Q: What does PBE give for In<sub>2</sub>Hf<sub>2</sub>O<sub>7</sub> (space group #12)?
A: The average nearest-neighbor distance at the 4-coordinate Hf site is 1.978 Å.